Computed values

Within rev-vdW-DF2//r2SCAN+rVV10, initially clean m-ZrO<sub>2</sub>(001) with 0.9 HBr/nm² adsorbed (rearranged structure) (A = 1.07 nm² per surface cell) is found to have an E<sub>vac</sub>(modified) − E<sub>vac</sub>(unmodified), each relative to the potential deep in the slab of -0.24 eV.